{"compound": "eulytine (Bi4Si3O12)", "method": "r2SCAN, of the electrons alone, at long wavelengths", "refr. index": 1.983, "Δn": 0.000, "experimental value": "refractive index 2.05 (eulytine, at 589 nm)"}
{"compound": "barium chromium tantalum oxide (Ba2CrTaO6)", "space_group": "P63/mmc", "method": "PBEsol+U, on the structure from r2SCAN, of the electrons alone, at long wavelengths", "refr. index": 2.314, "Δn": 0.044}
{"compound": "hafnium oxide (HfO2)", "space_group": "Pca21", "method": "r2SCAN, of the electrons alone, at long wavelengths", "refr. index": 2.168, "Δn": 0.052, "experimental value": "HfO2 (phase not stated): refractive index 2.122 (at 589 nm)"}
{"compound": "Pb7MgZr8O24", "space_group": "P1", "method": "B3LYP, of the electrons alone, at long wavelengths", "refr. index": 2.193, "Δn": 0.032}
{"compound": "strontium calcium oxide (SrCa3O4)", "space_group": "Pm-3m", "method": "r2SCAN, of the electrons alone, at long wavelengths", "refr. index": 1.878, "Δn": 0.000}
{"compound": "alpha-SnSe", "space_group": "Pnma", "method": "r2SCAN, of the electrons alone, at long wavelengths", "refr. index": 3.877, "Δn": 0.259, "experimental value": "refractive index 3.595 (long-wavelength limit, n infinity)"}
{"compound": "NaCaAlF6", "space_group": "P321", "method": "r2SCAN, of the electrons alone, at long wavelengths", "refr. index": 1.383, "Δn": 0.001}
{"compound": "wolframite InTaO4", "space_group": "P2/c", "method": "r2SCAN, of the electrons alone, at long wavelengths", "refr. index": 2.120, "Δn": 0.079}